First-principles data

## V5C2 (space group P-1)
r2SCAN meta-GGA results
net magnetic moment: 0.00 μB/atom

## wurtz-stannite CdLi2GeS4
HSE06+D3 results
formation energy: -1.00 eV/atom

## Gd2BiO2 (space group I4/mmm)
r²SCAN+rVV10 results
bulk modulus: 76 GPa

## (10-10)-oriented beta-Al9Mn3Si surface
r2SCAN meta-GGA results
work function: 4.48 eV

## DyCuGe (dysprosium copper germanide) (space group P63mc, no. 186), (0001) surface plane
RPA, on RPBE's structures results
adsorption energy of CO in the RPA: -2.74 eV

## YGa6 (space group P4/nbm)
r2SCAN meta-GGA results
elongation of the equilibrium shape: 1.26
flatness of the equilibrium shape: 1
mean surface energy of the equilibrium shape: 0.83 J/m²
formation energy of a 5 nm particle: -0.221 eV per atom
sphericity of the equilibrium shape: 0.94

## DyCd2 (space group P6/mmm)
r2SCAN meta-GGA results
shear modulus: 35 GPa
Young's modulus: 88 GPa

## Ac2InTe (actinium indium telluride) (space group P4/mmm, no. 123)
r2SCAN meta-GGA results
net magnetic moment: 0.00 μB/atom

## TiFeBiPbO6 (space group Imm2, no. 44)
r²SCAN+U results
density: 7.65 g/cm³
energy above competing phases: 19 meV/atom

## (112)-oriented FeGa2P3O12 surface (space group C2, no. 5)
r²SCAN+U results
surface energy: 0.77 J/m2

## MoO2 (molybdenum oxide) (space group Pnma, no. 62)
r²SCAN+U results
bulk modulus: 179 GPa

## AlGeSe3 (space group P-31m, no. 162)
r²SCAN+D4 results
density: 4.73 g/cm³
energy above competing phases: 12 meV/atom

## AgCuGa2O4 (silver copper gallium oxide) (space group P-6m2, no. 187)
an optimally tuned hybrid (PBE-based, with a spin-orbit correction) results
calculated excess of the least direct gap over the band gap, by the optimally tuned hybrid: 1.38 eV

## DyCuSi (dysprosium copper silicide) (space group P63/mmc, no. 194)
r2SCAN meta-GGA results
bulk modulus: 103 GPa

## TiMoGaC (titanium molybdenum gallium carbide) (space group P-3m1, no. 164)
r2SCAN meta-GGA results
shear modulus: 122 GPa
Young's modulus: 297 GPa

## LaPb2Bi2 intermetallic (space group Cmcm, no. 63)
r²SCAN+rVV10 results
net magnetic moment: 0.00 μB/atom